Calculated properties

DFT-LDA predicts that TaV3Nb2Ru2 (Fmmm) (remark: doubtful: it includes the strain energy of another functional's geometry) has an enthalpy of mixing ΔH_mix from the P4/mmm end members Ta2NbRu and V2NbRu of 30.85 meV/atom.